Calculated properties

We ran rigid-ion Morse (force field) on ordered Sn0.25Ge0.25Si0.5O2 (space group Imm2, no. 44) (remark: doubtful: the cell and its end members may not have kept one structure) and found that its GeSiO4–SnSiO4 mixing energy (I41md endmembers as reference) is 14.52 meV atom⁻¹.